Computed values

Formula, Space group, System, Functional, Result
LaCoPtSi₂, "P4/nmm, no. 129", ferromagnetic (100) planes stacked antiferromagnetically, HSE06, computed band gap 0.00 eV
Sr₃SnS, "Pm3̄m, no. 221", -, PBEsol, volume 34.7 Å³/atom
C₂₆H₁₀F₄S₄, "P2₁/c, no. 14", -, r²SCAN+rVV10, computed band gap 2.08 eV
TiCoGe, P-62m, at 10 GPa, optB88-vdW, density of states within about 0.2 eV of the Fermi level 0.857 states/eV per atom; largest spin moment on one atom 0.000 μB